DFT results

- CaVO2 (Fd-3m), temperature: 300: Boltzmann equation in the hybrid HSE06 mean relative phonon linewidth at 300 K (BTE, HSE06) 0.77 %
- Cs2NaO4V (P21/m, no. 11), temperature: 300: Boltzmann equation in the hybrid HSE06 mean relative phonon linewidth at 300 K (BTE, HSE06) 8.13 %
- CuCd3 (P42/mnm): Boltzmann equation in the hybrid HSE06 mean relative phonon linewidth at 300 K (BTE, HSE06) 9.57 %
- LuMoO4 (C2/c, no. 15), temperature: 300: Boltzmann equation in the hybrid HSE06 mean relative phonon linewidth at 300 K (BTE, HSE06) 2.13 %, fractional contribution of the wave-like channel to κph at T = 300 K (BTE, HSE06 force constants) 6.19 %
- Sc2SiTe (I41/amd, no. 141), temperature: 300: Boltzmann equation in the hybrid HSE06 mean relative phonon linewidth at 300 K (BTE, HSE06) 1.23 %, fractional contribution of the wave-like channel to κph at T = 300 K (BTE, HSE06 force constants) 1.69 %
- LiMnO4V (P4122, no. 91), temperature: 300, grain: 50: Boltzmann equation in the hybrid HSE06 mean relative phonon linewidth at 300 K (BTE, HSE06) 6.78 %, fractional contribution of the wave-like channel to κph at T = 300 K (BTE, HSE06 force constants) 37.18 %
- alpha-Cu3O8V2, temperature: 300: Boltzmann equation in the hybrid HSE06 mean relative phonon linewidth at 300 K (BTE, HSE06) 1.80 %, fractional contribution of the wave-like channel to κph at T = 300 K (BTE, HSE06 force constants) 5.00 %
- AlGd3S7Zn (P63, no. 173), temperature: 300: Boltzmann equation in the hybrid HSE06 mean relative phonon linewidth at 300 K (BTE, HSE06) 3.90 %, fractional contribution of the wave-like channel to κph at T = 300 K (BTE, HSE06 force constants) 31.07 %
- AlLaO4Sr (P212121, no. 19): Boltzmann equation in the hybrid HSE06 mean relative phonon linewidth at 300 K (BTE, HSE06) 8.67 %
- Ca2MnO6Ti (P21/c, no. 14), temperature: 300: Boltzmann equation in the hybrid HSE06 mean relative phonon linewidth at 300 K (BTE, HSE06) 2.62 %, fractional contribution of the wave-like channel to κph at T = 300 K (BTE, HSE06 force constants) 18.73 %
- N2Nb3 (Immm, no. 71), temperature: 300: Boltzmann equation in the hybrid HSE06 mean relative phonon linewidth at 300 K (BTE, HSE06) 0.37 %, fractional contribution of the wave-like channel to κph at T = 300 K (BTE, HSE06 force constants) 0.33 %
- FeMgO8P2Sr (P-1, no. 2), temperature: 300: Boltzmann equation in the hybrid HSE06 mean relative phonon linewidth at 300 K (BTE, HSE06) 7.61 %, fractional contribution of the wave-like channel to κph at T = 300 K (BTE, HSE06 force constants) 49.95 %
- magnesiochromite (Cr2MgO4), temperature: 300: Boltzmann equation in the hybrid HSE06 mean relative phonon linewidth at 300 K (BTE, HSE06) 0.40 %, fractional contribution of the wave-like channel to κph at T = 300 K (BTE, HSE06 force constants) 1.00 %
- MnO6Si2Zn (P21/c, no. 14), temperature: 300: Boltzmann equation in the hybrid HSE06 mean relative phonon linewidth at 300 K (BTE, HSE06) 3.41 %, fractional contribution of the wave-like channel to κph at T = 300 K (BTE, HSE06 force constants) 26.76 %
- pyrochlore O7Sm2Ti2: Boltzmann equation in the hybrid HSE06 mean relative phonon linewidth at 300 K (BTE, HSE06) 30.73 %
- AgHg2InSe4 (I-42m, no. 121), temperature: 300: Boltzmann equation in the hybrid HSE06 mean relative phonon linewidth at 300 K (BTE, HSE06) 4.75 %, fractional contribution of the wave-like channel to κph at T = 300 K (BTE, HSE06 force constants) 9.77 %